Computed values

* MgCdSTe (R3m), (11-20) slab, 8.6 Å slab: HISS+SOC EA 3.4 eV
* AgAlSTe (Cc): PET-OMat-S (machine-learned potential) formation enthalpy -0.5 eV per atom
* Ba2Cu2CoO2S2 (I4/mmm), neutral V(Co), 36-atom host supercell: DFT-PBEsol average DOS within approximately ±0.4 eV of the Fermi level 0.409 states/eV per atom, degree of spin polarisation around EF -53.02 %, total magnetization of the cell 6.397 μ_B, max. atomic spin moment ms 1.974 μ_B
* MgY2S3, (100) film, about 8 Å thick ({110} on the underlying cubic axes), with Sc for the outermost Y: DFT-PBEsol avg. NN distance rNN 2.538 Å, geometric thickness (center to center of the outermost atoms) 5.839 Å, nearest-neighbour distance from a substitution site to the rest of the slab 2.461 Å
* Zn3S2Se (P3m1), (11-20) slab, 7.7 Å slab: PBEsol+D3(BJ) (remark: doubtful: it includes the strain energy of another functional's geometry) surface formation energy 0.7 J/m²
* Y2Pt3CuGe4 (C222): BEEF-vdW (remark: doubtful: it relaxed to a cell whose proportions differ from the given one's by over 8%) average DOS within approximately ±0.4 eV of the Fermi level 0.469 states/eV per atom
* BaSrZn2 (R3m), neutral Zn interstitial, 28-atom cell: DFT (r2SCAN) maximum atomic displacement in the host lattice 0.454 Å
* LaPtI (P-3m1): HSE06+D3 unit cell dimension a 4.397 Å, cell parameter along the c axis 11.71 Å, mass density 7.803 g/cm3, avg. NN distance rNN 2.989 Å, mean layer spacing 11.71 Å
* Pt3SnSeS7 (Cm): r2SCAN+D3(BJ) unit cell dimension a 22.50 Å, unit cell dimension b 3.593 Å, cell parameter along the c axis 6.212 Å, β angle of the conventional unit cell 105.4 °
* PdAg15 (P-6m2), neutral Ag(i), 32-atom host supercell: rMS-RPBEl average DOS within approximately ±0.4 eV of the Fermi level 0.293 states/eV per atom
* Sc3Ru3BP2 (P-62m), (10-10) slab, 5.6 Å slab: DFT-PBEsol surface formation energy 2.3 J/m²
* MgLa2NbO6 (R-3), Cl(O), sublattice concentration 1/18: DFT-PBEsol average DOS within approximately ±0.4 eV of the Fermi level 0.523 states/eV per atom